Simulation summary

With DD-RSH-CAM, we obtain for Ag on Ga's site in Ga7AlAs8 (space group F-43m) (an ordered alloy, on the 24g site with 4 As neighbours at a mean 2.46 Å) a shortest Ag–As bond length, q = 0 of 2.51 angstrom, an Ag displacement from the ideal lattice site, charge state 0 of 0.01 angstrom, a shortest Ag–As bond length, q = -1 of 2.51 angstrom and an Ag displacement from the ideal lattice site, charge state -1 of 0.02 angstrom.